DFT results

## InGaPAs [P3m1], neutral Ga vacancy, 36-atom cell
DFT (LDA) results
computed energy gap between occupied and unoccupied states: 0.000 eV